Computed values

reactant complex of the gas-phase abstraction Sc(Me-amd)3 + CH3 → Sc(CH3NC(CH2)NCH3)(Me-amd)2 + CH4, doublet; Me-amd: N,N'-dimethylacetamidinate by r2SCAN-D4//ωB97X-D3(BJ) (remark: not checked against measurements) -> H(298 K) − ΣH(free reactants, 298 K) -8.1 kJ/mol
baddeleyite-type hafnium oxide, Ta_{Hf}–H_{i} pair, net magnetization 1 μB (q = +1), 0 μB (q = 0), metastable geometry for q = +1 by HISS (remark: one charge is never the lowest (negative U); a lower electronic state was found; such values missed their lab check) -> vertical photoionization energy for electron emission from charge state 0 5.45 eV
wurtzite aluminum nitride in No. 186, Mg_{Al}–V_{Al} pair, μ_tot(q = -1) = 3 μB, μ_tot(q = -2) = 2 μB by r2SCAN + one-dimensional multiphonon theory with HSE06 coupling (remark: the spin is unsure; the pair isn't bound at some charges; from an extrapolated curve; other routes probably dominate; such values missed their lab check badly, and real capture can be far faster) -> hole-capture cross section of the -2 charge state at 300 K, direct multiphonon process 3.8e-20 cm²
amorphous InZnO_x (In/Zn = 1/3), O atom (neighbours Zn at 1.92 Å (which has 4 O), Zn at 1.93 Å (4 O), In at 2.06 Å (5 O), Zn at 2.32 Å (4 O); 3.52 Å from the defect) at an O vacancy (charge +2; the missing O was bonded to 2 In and 1 Zn; nearest metals In at 2.4 Å, In at 2.4 Å, Zn at 2.7 Å, Zn at 3.0 Å and Zn at 3.4 Å), 1 eV broadening, energies calibrated against the measured ZnO peak by r2SCAN with half a core hole (remark: such values missed their lab check; a learned potential made the glass) -> O K-edge onset energy (σ = 0.25 Mb) 531.52 eV, centroid energy of the O K-edge absorption spectrum between 528 and 548 eV 538.74 eV, oxygen K-edge absorption peak energy (1st of 3 peaks) 534.4 eV, energy of the 2nd of 3 peaks in the O K-edge XANES 537.0 eV, O K-edge XANES peak position (peak 3 of 3) 540.3 eV
In-Ga-Zn oxide (amorphous, 2:1:2 metal atomic ratio), Zn atom (bonded to 4 O at 1.86 to 2.02 Å), undefected host, quenched structure no. 7 by HSE06 on r2SCAN geometries (remark: such values missed their lab check; a learned potential made the glass) -> ⁶⁷Zn NMR quadrupolar coupling parameter C_Q 30.2 MHz
monoclinic zirconia, Al_{Zr}–Ge_{Zr} pair, charge 0, spin 1/2, about C1 symmetry, nucleus: Ge with 4 O at 1.80 to 1.83 Å, part of the defect, 2.7 Å from the atom with the most spin by DFT-HSE06 (remark: a lower, rearranged state exists) -> e²qQ/h of ⁷³Ge -45.9 MHz, ηQ 0.34, spin density integrated over the atom's Voronoi cell -0.006 electrons, site-projected net spin of s character (PAW sphere) -0.001 electrons, local p-channel spin population (PAW-sphere projection) -0.004 electrons, d-projected spin magnetization within the atom's PAW sphere -0.001 electrons
2H-molybdenum disulfide, point defect H_{i}, μ_tot(q = 0) = 1 μB, μ_tot(q = -1) = 0 μB by DFT-r2SCAN (remark: from an extrapolated curve; such barriers missed their lab check, and real ones can be far lower) -> classical electron capture barrier at charge 0 from the configuration coordinate diagram 0.01 eV
W(NtBu)2(NMe2)2 adsorbed on bare In0.5Ga0.5As(110), undissociated, 0.51 molecules/nm² by r2SCAN+rVV10 (remark: the alloy is an ordered stand-in) -> surface distortion energy 0.18 eV, ΔE_def of the adsorbate 0.44 eV, interaction energy between the deformed adsorbate and the deformed surface -2.10 eV, nonlocal dispersion contribution to the adsorption energy -0.81 eV
dissociation of adsorbed Al(CH3)Cl into adsorbed Al(CH3) and Cl on Rh(100) by RPBE//rev-vdW-DF2 (remark: the path may rise further; only an estimate, as no saddle converged) -> intrinsic activation energy of the surface step, from the adsorbed reactant 0.48 eV
reaction IrF* → Ir* + F* on Al/Ir-terminated IrAl(110) precovered with 15.6 Al per nm², cell cross-section 1.02 nm^2 by optB88-vdW//rev-vdW-DF2 (remark: the same calculation in rev-vdW-DF2 missed its lab check on clean surfaces' barriers; the surface itself rearranges; no saddle, as the path falls straight to the products) -> peak energy of the proposed pathway relative to the adsorbed products at infinite separation 1.05 eV
titanium grain-boundary diffusion along the CSL Σ5 (310)[001] symmetric tilt boundary in face-centred cubic iridium by RPBE (remark: the same calculation in r2SCAN missed its lab check) -> solute segregation energy from the preferred site in bulk iridium (negative for binding) -0.21 eV
α-phase Al2O3(0001) surface after hydroxylation, with an areal density of bridging OH of 15.3 nm⁻², reaction O-H* + AlMe3 → O-AlMe2* + CH4 (first ligand exchange), periodic surface cell, 1.37 nm² by rev-vdW-DF2//r2SCAN+rVV10 (remark: not checked against measurements) -> ΔE_rxn from the separated reactants to the separated products, at the most favourable site found -2.47 eV
ScAl7N8 in Cm, interstitial Pd, an ordered alloy by DFT-HSE06 (remark: a lower state may be missing; not converged with the cell's size; this method missed its lab check on levels) -> ZPL energy for electron capture by the +1 charge state 3.62 eV, Franck–Condon relaxation energy on electron trapping by the +1 charge state 0.78 eV, mean phonon energy of the q → q − 1 electron-capture transition with q = +1 71 meV, classical CC-diagram barrier to nonradiative electron trapping by a defect of charge +1 2.59 eV, PL peak position for radiative electron capture by the +1 charge state 2.84 eV, 300 K emission peak width (FWHM) for capture of a CBM electron by the +1 charge state 0.59 eV
MgCl2 stacked parallel on SnS2 at the halfway registry between AbC AbC and AbC BcA, sites labeled bottom to top, uppercase for anions and lowercase for cations, strained to the same lattice parameter by DFT (LDA) (remark: not checked against measurements) -> relative energy with respect to AbC AbC stacking 11.24 meV per unit cell, vdW gap d_vdW (atomic plane to atomic plane) 3.100 angstrom, Δφ (electrostatic potential in vacuum, above minus below) 107.6 mV
amorphous InGaO_x (In/Ga = 1/5), Ga atom (bonded to 4 O; 1.75 Å from the defect) at an O vacancy (charge +2; the missing O was bonded to 1 In and 2 Ga; nearest metals Ga at 1.7 Å, Ga at 2.3 Å, In at 2.5 Å, Ga at 3.0 Å and Ga at 3.2 Å) by DFT-r2SCAN (remark: not checked against measurements; a learned potential made the glass; without the cell's charged background, about 0.2 eV higher per unit of positive charge; with the core hole its sign may differ) -> initial-state ΔBE(Ga 1s) vs. the Ga mean in the defect-free film 0.09 eV, defect-induced initial-state shift in the Ga 1s binding energy of the same atom 0.21 eV
diamond (carbon), point defect Co_{C}, charge -1, spin 1, about C3v symmetry, nucleus: Co with 4 C at 1.76 Å, part of the defect and with the most spin by PBEsol on HSE06 geometries -> spin density integrated over the atom's Voronoi cell 1.010 electrons
hydroxylated wurtzite ZnO(0001), with 5.6 bridging OH per nm², reaction O-SnI3* + H2O → O-SnI2(OH)* + HI (co-reactant's ligand exchange; following O-H* + SnI4 → O-SnI3* + HI; the grafted Sn is bonded to two O of the surface; one surface proton has also moved), 1.08 nm² cell by HSE06-D3(BJ)//r2SCAN+rVV10 (remark: not checked against measurements; the polar slab has an unscreened field) -> E_ads before reaction (negative = bound) -1.28 eV, ΔE_rxn from the separated reactants to the separated products, at the most favourable site found 1.10 eV
dissociation of adsorbed SiF2 into adsorbed SiF and adsorbed F on the Si-terminated (021) surface of ZrSi2 (c < a < b setting) by RPBE//rev-vdW-DF2 (remark: not checked against measurements) -> ΔE_rxn (species adsorbed separately) -0.15 eV
amorphous In-Ga oxide (In:Ga = 2:1), In atom (bonded to 6 O; 3.84 Å from the defect) at an O vacancy holding two H (charge +2; as one H on metal and a hydroxyl; the missing O was bonded to 4 In; nearest metals In at 2.1 Å, In at 2.2 Å, In at 2.5 Å, In at 2.6 Å and Ga at 3.6 Å) by DFT-r2SCAN (remark: such values missed their lab check, which had only other elements; a learned potential made the glass) -> ¹¹⁵In C_Q -109 MHz, asymmetry parameter η of the electric field gradient tensor 0.45
α-cristobalite SiO2(101) with 4.9 single silanols per nm², N atom (in C6H18HfN3; bonded to 2 C and Hf; one of 3 alike) of the adsorbed product of the step O-H* + HfCp(NMe2)3 → O-Hf(NMe2)3* + CpH, coverage 0.61 per nm² by HSE06 ΔSCF on r2SCAN+rVV10 geometries (remark: not checked against measurements; the product may have lower forms) -> N 1s CLS referenced to N bonded to 2 C and Hf in free CpHf(NMe2)3, average of 3 like atoms 0.29 eV
TaN (tantalum nitride) in No. 189, iodine trapped by the nitrogen vacancy by DFT-r2SCAN (remark: not checked against measurements; the small cell strains the interstitial, raising its energy; the small cell strains the trapped impurity, raising its energy) -> log10 of the vacancy concentration per host atom required to trap 50% of the I at 100 °C -47.9, log10 of the vacancy concentration per host atom required to trap 50% of the I at 400 °C -26.4, log10 of the vacancy concentration per host atom required to trap 50% of the I at 800 °C -16.4
In-Ga-Zn oxide (amorphous, 1:2:1 metal atomic ratio), O atom (bonded to 1 In and 3 Zn; 2.92 Å from the defect) at an O vacancy holding two H (charge 0; as two H on metals; the missing O was bonded to 2 In, 1 Ga and 1 Zn; nearest metals Zn at 2.1 Å, In at 2.2 Å, Ga at 2.3 Å, In at 2.4 Å and In at 3.3 Å) by LAK on r2SCAN geometries (remark: such values missed their lab check; a learned potential made the glass) -> ¹⁷O QCC (C_Q) -1.75 MHz
CH2CHNCH2 on the Al-terminated (100) surface of NiAl by optB88-vdW//rev-vdW-DF2 (remark: the same calculation in rev-vdW-DF2 missed its lab check on binding energies) -> Gibbs adsorption energy within the harmonic approximation at 200 °C and 10 Pa -1.99 eV, Gibbs adsorption energy within the harmonic approximation at 300 °C and 10 Pa -1.69 eV, Gibbs adsorption energy within the harmonic approximation at 400 °C and 10 Pa -1.40 eV
ordered Mg0.75Cd0.25Te in No. 215, point defect Sn_{Mg}, ordered alloy, elemental reference states for all atomic chemical potentials by r2SCAN+rVV10 with HSE06 band edges (remark: not checked against measurements) -> formation energy (EF = Eg/2) 2.58 eV, most stable charge state with the Fermi level at midgap 0.00 e
Si(100)-(2×1) fully covered by NH2–Si–Si–H dimers, all oriented the same way within the row, etch step (*Si)2(*SiH)Si(NH2) + HF(g) + HF(g) → (*Si)2(*SiH)SiF + HF(g) + NH3(g) (HF replacing NH2, with a second HF as the proton's relay), supercell cross-section 1.18 nm² by rev-vdW-DF2//r2SCAN+rVV10 (remark: r2SCAN+rVV10 missed its lab check on barriers; a higher saddle may lie on the way; the saddle covers only a later part of the step) -> ΔE‡ relative to the adsorbed reactants 0.48 eV, TS energy relative to isolated reactants -1.16 eV, largest forward energy span between any two states of the reaction profile, including desorption 0.85 eV
bilayer of BiTeCl (Cl-Bi-Te from the bottom) on BiTeCl (Te-Bi-Cl from the bottom) in AbC AbC stacking, bottom-up stacking notation, uppercase anions by DFT (LDA) (remark: not checked against measurements) -> valence band edge Ev relative to the vacuum above the top surface -6.012 eV, conduction band edge with respect to the vacuum level above the slab -4.326 eV
H2O + ZrF3(OSi(OH)3) → Si(OH)4 + ZrF3(OH) (in water), 1 M undissociated species in pure water, implicit solvent only by LC-ωPBE-D3(BJ)/SMD//B3LYP-D4 (remark: checked against only a few measurements) -> ΔrG(25 °C) 4.9 kJ/mol
H diffusion into the Ti(0001) surface, hydrogen at 1.9 atoms per nm², moving from its lowest energy minimum at depths up to 2.15 Å to its lowest at depths of 2.15 to 4.3 Å by r2SCAN+rVV10 on rescaled rev-vdW-DF2 geometries (remark: the same calculation in rev-vdW-DF2 missed its lab check; magnetic, but relaxed without spin) -> overall ΔE‡ (no ZPE correction) 0.54 eV
CoSi2 (cobalt disilicide) in No. 225, oxygen trapped by the cobalt vacancy, O at a site neighboring 2 Si by DFT-r2SCAN -> Bader charge on O -1.64 e, volume of the O atom's Bader basin 12.2 Å^3
HfO2:Ti (Pca2₁, Ti on 6.25% of cation sites), ε = -2% (biaxial), (111) film, Hf30Ti2O64 SQS supercell, uniform P reversal, oxygen moving across the cation planes via a Pbcm structure by DFT-PBEsol (remark: not checked against measurements) -> polarization reversal barrier 134.4 meV per formula unit, energy offset of the reversed-polarization state from the starting state, without dopant migration -3.1 meV per formula unit, Ps = ΔP/2 along the c axis 66.2 μC/cm²
reaction Ru(tmm)(CO)3* → Ru(CO)3* + tmm* on Ru(10-15) precovered with 8.9 CO per nm², 1.69 nm² cell, tmm: trimethylenemethane by rev-vdW-DF2 (remark: the saddle has no imaginary mode on a rigid slab) -> Ru-C bond length in the transition state (breaking bond) 3.40 angstrom, q_ads(TS), net Bader charge -0.57 e, zero-point energy correction to the forward activation energy -0.04 eV
Hf(CH2)* → Hf* + CH2* (HfSi(210), b < c < a, Si-terminated) by harmonic transition-state theory on RPBE//rev-vdW-DF2 -> log10 of the forward rate constant in s⁻¹ at 200 °C 0.5, log10 of the forward rate constant in s⁻¹ at 300 °C 2.5, log10 of the forward rate constant in s⁻¹ at 400 °C 3.9, log10 of the reverse rate constant in s⁻¹ at 300 °C, per site at unit coverages 8.1